Computed values

GaSrCsF6 [F-43m] was studied in PBE, where its mass per unit volume equals 3.96 g cm⁻³, its E_compound − E_competing phases equals 35 meV atom⁻¹ and its atomisation energy per atom equals 4.42 eV atom⁻¹.
Within r2SCAN, Co3MnY2 [Pmna] is found to have an E_f of -0.10 eV atom⁻¹.
AgC2N3 [P3121] was studied in TASK, where its theoretical E_g^dir − E_g (TASK) equals 0.00 eV.
Co3RuBe4 [Fmm2] was studied in r2SCAN, where its mass per unit volume equals 6.93 g cm⁻³, its E_compound − E_competing phases equals 76 meV atom⁻¹, its atomisation energy per atom equals 4.63 eV atom⁻¹ and its DOS(E_F) equals 0.60 per eV per atom.
CeNi4B [P6/mmm] (no spin) was studied in r2SCAN, where its theoretical E_gap equals 0.00 eV.
ThOSe [P4/nmm] was studied in r2SCAN+rVV10, where its magnetic moment equals 0.00 μ_B/atom.
HfSeS [R-3m] was studied in HSE06, where its theoretical E_gap equals 1.44 eV.
Within r2SCAN, IrB [P-6m2] is found to have a mass per unit volume of 15.67 g cm⁻³, an E_compound − E_competing phases of 46 meV atom⁻¹, an atomisation energy per atom of 6.87 eV atom⁻¹ and a DOS(E_F) of 0.41 per eV per atom.
FeBa9O10 [P-3m1] was studied in r2SCAN+U, where its magnetic moment equals 0.00 μ_B/atom.
Within GW (G0W0 from r2SCAN), ZnS2O7 [C2/c] is found to have a theoretical E_gap of 8.52 eV.
CaRbCl3 [R-3c] was studied in r2SCAN+rVV10, where its magnetic moment equals 0.00 μ_B/atom.
Within r2SCAN, Zr4C3N [Pm-3m] is found to have a G of 184 GPa and a modulus of elasticity in tension of 440 GPa.
Within an optimally tuned hybrid (PBE-based), NaTaO3 [R-3] is found to have a tuned short-range exact-exchange admixture of 26.0 % and a mean-square spread of the Wannier orbital chosen for optimal tuning of 1.07 Å².
V2CrAl2O11 [Cm] was studied in r2SCAN, where its E_f equals -2.55 eV atom⁻¹.
Within PBE, GeSi2O6 [I212121] is found to have an E_f of -2.38 eV atom⁻¹.
Rb3Na2Os2O11 [P1] was studied in r2SCAN, where its theoretical smallest direct gap equals 1.60 eV.